{"compound": "Pb4S2SeTe", "space_group": "C2", "system": "Pb_{i}^×, 32-site supercell, all Δμ = 0 relative to the elemental phases", "method": "DFT (r2SCAN)", "energy of formation [eV]": 1.93}
{"compound": "GaPd2La", "space_group": "R-3m", "method": "DFT (r2SCAN)", "theoretical band-gap energy [eV]": 0.00}
{"compound": "Cu4Ag2Ni", "space_group": "I4mm", "system": "(100) surface plane, 4.1 Å slab", "method": "hybrid DFT (HSE06)", "theoretical band-gap energy [eV]": 0.00}
{"compound": "RuV", "system": "(110)-cut slab, approximately 13 Å thick, with Co on the outermost Ru sites", "method": "DFT (r2SCAN)", "D(E) averaged from about 0.2 eV below to about 0.2 eV above E_F [states/eV per atom]": 1.003, "spin polarisation near the Fermi level [%]": 23.01, "largest on-site spin moment [Bohr magnetons]": 1.565}